A neutral Sb-on-Pt antisite (site 1 of 5) in LaPt5Sb (space group P-1) (42-atom cell, from the pure elements) was studied in r2SCAN, where its formation energy equals 0.0 eV.

Within LDA, a nanosheet of TiS2I2 (space group C2/m, No. 12) (layer count 1) is found to have an ionization potential of 6.0 eV.

Within BLYP, the (100) surface of CaCu2Zn2 (space group I4/mmm) (4.1 Å film) (remark: doubtful: it includes the strain energy of another functional's geometry) is found to have a surface energy of 0.9 J/m².

Within HSE06, the (010) surface of Sr2Ni2As2N (space group C2/m, No. 12) (5.9 Å slab) is found to have a work function of 3.8 eV.

Within PET-OMAD-S (machine-learned potential), HfTe3Se (space group Ama2, No. 40) is found to have a shear modulus (Hill average) of 25.86 GPa, a Young's modulus (Hill average) of 61.08 GPa, a highest zone-centre vibration of the computed cell of 184.8 cm⁻¹, an energy of mixing from HfTe4 and HfSe4 in the P4/mcc structure of -0.124 meV/atom, a Poisson's ratio (Hill average) of 0.181 and a longitudinal speed of sound in a polycrystal of 3.001 km/s.

A strontium-for-barium substitution (Sr_Ba) (site 1 of 2) in BaBr2 (space group P31m, No. 157) (substitution level 1/9) was studied in PBEsol, where its calculated widest gap near the Fermi level equals 3.598 eV and its calculated gap between filled and empty levels equals 3.598 eV.

ordered Ta0.5Nb2.5In (space group I4/mmm, No. 139) was studied in optB88-vdW, where its density of states within about 0.4 eV of the Fermi level equals 0.686 states/eV per atom and its energy of mixing from Ta3In and Nb3In in the P4/mmm structure equals -7.842 meV/atom.

Within PBEsol, a neutral gold vacancy (V_Au) in CaAuAs (space group P31m, No. 157) (cell size N_atoms = 27) is found to have a density of states within about 0.4 eV of the Fermi level of 0.220 states/eV per atom.

CoSn4 (space group I4_1/acd, No. 142) was studied in r²SCAN+rVV10, where its density of states within about 0.4 eV of the Fermi level equals 0.409 states/eV per atom.

Li2CuPS4 (space group Aem2, No. 39) was studied in PBEsol, where its volume equals 18 Å³ per atom.

A scandium-for-hafnium substitution (Sc_Hf) (site 2 of 2) in ordered HfPtS1.5Se2.5 (space group P3m1, No. 156) (substitution level 1/8) was studied in r²SCAN+D3(BJ), where its lattice constant a equals 3.684 Å, its lattice constant c equals 22.49 Å, its mean distance from the doped site to its 6 nearest neighbours equals 2.618 Å and its change in volume per atom equals -1.865 %.

Within HISS, the (010) surface of InAl2As3 (space group Pmn2_1, No. 31) (12.4 Å slab) is found to have a calculated smallest direct gap of 2.212 eV.

Within r2SCAN, a neutral Pt vacancy (site 4 of 5) in NbMoPt14 (space group P4/mmm) (32-atom cell, from the pure elements) is found to have a formation energy of 1.2 eV.

Within HSE06, a neutral gold vacancy (V_Au) in Mg4RhAu2Ag (space group R-3m, No. 166) (pure-element reservoirs, 32-atom supercell) (remark: doubtful: it includes the strain energy of another functional's geometry) is found to have a formation energy of 1.6 eV.

The (100) surface of MgSnO2 (space group Ama2, No. 40) (14.5 Å slab) was studied in r²SCAN+rVV10, where its electron affinity equals 2.4 eV.

CsRbMgCrH6 (space group P3m1, No. 156) was studied in r²SCANh, where its volume equals 17 Å³ per atom.

A gold-for-tungsten substitution (Au_W) in hexagonal WSi2 (space group P6_222, No. 180) (substitution level 1/9) was studied in optPBE-vdW, where its substitution energy equals 3.7 eV.

The (11-20) surface of InBiSe2 (space group R3m, No. 160) (8.4 Å slab) was studied in HSE06, where its calculated band gap equals 1.7 eV.

Within v2-sregTM, CaZrIr2 (space group P4/mmm) is found to have a density of states within about 0.2 eV of the Fermi level of 0.327 states/eV per atom and a mean Fermi velocity of 7.248 10⁵ m/s.

The (110) surface of Zr3Ti2Ag (space group P4/mmm, No. 123) (6.5 Å slab) was studied in r²SCAN+SOC, where its surface energy equals 1.7 J/m².

The (100) surface of TiRuSi (space group Pnma) (6.0 Å film) was studied in PET-MAD-S 1.6 (machine-learned potential), where its surface energy equals 2.7 J/m².

Sb substituting for Pb in PbTi3O7 (space group P21/m) (1 in 4) was studied in PBEsol, where its substitution energy equals 0.9 eV.

Within HSE06+D3(BJ), a sheet of PVS4 (space group C2/m) (2 layers) is found to have a largest spin moment on one atom of 1.884 μB.

Within r2SCAN, Cd4SnSTe2Se2 (space group C2/m, No. 12) is found to have a lattice constant a of 13.07 Å, a lattice constant b of 5.874 Å, a lattice constant c of 9.290 Å, a density of 6.627 g/cm³, a mean distance to the nearest neighbour of 2.817 Å and a mean distance from Sn to its 6 nearest neighbours of 2.993 Å.

A slab model of the (100) surface of SrAuBi2 (thickness ≈ 7 Å, indices referred to the ordered cell, Ca substituted for the outermost Sr) was studied in PBEsol, where its calculated band gap equals 0.0 eV.

The (100) surface of CaPdPtGe2 (space group I-4m2, No. 119) (6.4 Å slab) was studied in r2SCAN, where its work function equals 4.0 eV.

W2Ni5Pt (space group P-4m2, No. 115) (widely separated impurity pair) was studied in r²SCAN+SOC (remark: doubtful: it includes the strain energy of another functional's geometry), where its interaction energy of the pair (negative for attraction) equals 0.026 eV.

A neutral lithium interstitial (Li_i) in In3Al3P5Sb (space group Cm, No. 8) (pure-element reservoirs, 36-atom supercell) was studied in r²SCAN+D3(BJ) (remark: doubtful), where its formation energy equals 0.3 eV.

A neutral tin vacancy (V_Sn) (10-fold site) in PtNi2Sn4 (space group R-3m, No. 166) (cell size N_atoms = 28) was studied in r2SCAN, where its mean outward shift of the defect site's first shell of neighbours equals -0.051 Å and its largest shift of a host atom equals 0.233 Å.

SnCd2HgSe4 (space group I-4, No. 82) was studied in PET-MAD-S 1.6 (machine-learned potential), where its volume equals 31 Å³ per atom.

Within PBEsol, a slab model of the (11-20) surface of Ba3Au (thickness of about 14 Å, with substitution of the outermost Au by Cu) is found to have a density of states within about 0.2 eV of the Fermi level of 1.272 states/eV per atom.

Neutral indium on the yttrium site (In_Y) in YCoIn5 (space group P4/mmm, No. 123) (cell size N_atoms = 28) was studied in r2SCAN, where its density of states within about 0.4 eV of the Fermi level equals 0.444 states/eV per atom.